DFT results

formula; space group; theory; remark; mixing enthalpy with respect to I4/mmm Cs2CuBrCl6 and I4/mmm K2CuBrCl6 [meV/atom]
CuKCsBrCl6; I-4m2, #119; MACE-MPA-0 (machine-learned potential); doubtful: the cell and its end members may not have kept one structure; 1.314